First-principles data

We ran full matrix elements in PBEsol, on HSE06's bands on cubic ZrPtSn in #216 (carriers: holes) and found that its μ_h from full matrix elements is 140 cm2/V·s.